First-principles data

Calculations on GaAlCl4 (gallium(I) tetrachloroaluminate) (I41/a) with r2SCAN+D4 yield a crystal density of 2.50 g/cm3 and a decomposition energy ΔEd (compound minus competing phases) of 32 meV per atom. With r²SCAN, we obtain for Ba2EuS7 (C2) a crystal density of 4.14 g/cm3, a decomposition energy ΔEd (compound minus competing phases) of 105 meV per atom, a cohesive energy per atom of 4.12 eV per atom and a N(EF) of 0.17 per eV per atom. With r2SCAN+rVV10, we obtain for NaZnP (P4/nmm) a crystal density of 3.60 g/cm3, a decomposition energy ΔEd (compound minus competing phases) of 13 meV per atom and a cohesive energy per atom of 2.64 eV per atom. Calculations on Cs2Hf(BO3)2 (R-3m) with r2SCAN+rVV10 yield a crystal density of 5.57 g/cm3, a decomposition energy ΔEd (compound minus competing phases) of -13 meV per atom and a cohesive energy per atom of 6.31 eV per atom. Calculations on BaCuSb2 (P4/nmm) with r2SCAN+rVV10 yield a crystal density of 6.46 g/cm3, a decomposition energy ΔEd (compound minus competing phases) of 54 meV per atom, a cohesive energy per atom of 3.62 eV per atom and a N(EF) of 0.51 per eV per atom. With r²SCAN, we obtain for KTlTe3 (P1) a crystal density of 5.50 g/cm3, a decomposition energy ΔEd (compound minus competing phases) of 32 meV per atom and a cohesive energy per atom of 2.47 eV per atom. Calculations on Zr2S3 (C2/m) with r²SCAN yield a crystal density of 4.51 g/cm3, a cohesive energy per atom of 5.92 eV per atom and a N(EF) of 0.469 per eV per atom. As measured, Zr2S3 (phase not stated) has a density of 4.29 g/cm³. With vdW-DF-cx, we obtain for Ge2As2Se3S2 (P-3m1) a crystal density of 5.16 g/cm3. With r²SCAN, we obtain for TiBe5 (P6/mmm) a crystal density of 2.74 g/cm3, a decomposition energy ΔEd (compound minus competing phases) of 6 meV per atom, a cohesive energy per atom of 4.16 eV per atom and a N(EF) of 0.32 per eV per atom. With r²SCAN, we obtain for K3TlAl4Te8 (Cc) a crystal density of 4.21 g/cm3, a decomposition energy ΔEd (compound minus competing phases) of 4 meV per atom and a cohesive energy per atom of 3.19 eV per atom. Calculations on Ni4BeB4 (P-4m2) with r²SCAN yield a crystal density of 6.60 g/cm3, a cohesive energy per atom of 5.44 eV per atom and a N(EF) of 0.41 per eV per atom. Calculations on NaCaAs (Pnma) with r²SCAN yield a crystal density of 2.89 g/cm3, a decomposition energy ΔEd (compound minus competing phases) of 34 meV per atom and a cohesive energy per atom of 3.03 eV per atom. With r2SCAN+rVV10, we obtain for ReAlSi (C2/m) a crystal density of 9.96 g/cm3, a decomposition energy ΔEd (compound minus competing phases) of 32 meV per atom and a cohesive energy per atom of 5.95 eV per atom. Calculations on Li2CuCoO4 (Imma) (no spin) with r2SCAN+U yield a crystal density of 4.96 g/cm3 and a N(EF) of 0.394 per eV per atom. Calculations on Ni2BeSi2 (P-3m1) with r²SCAN yield a crystal density of 5.41 g/cm3, a cohesive energy per atom of 4.96 eV per atom and a N(EF) of 0.21 per eV per atom. Calculations on BaAg2SnS4 (I222) with r²SCAN yield a crystal density of 4.90 g/cm3, a decomposition energy ΔEd (compound minus competing phases) of -44 meV per atom and a cohesive energy per atom of 3.79 eV per atom. As measured, it has a density of 4.99 g/cm³ (orthorhombic, single crystal, X-ray density).